rev-vdW-DF2 gives the CNH₂ adsorbate on Mo(110) a d(C_ads–Mo_surf), shortest of 2.04 Å, a d(N_ads–Mo_surf), shortest of 2.30 Å, a d(C–N) in the adsorbate of 1.41 Å and a d(N–H) in the adsorbate of 1.02 Å.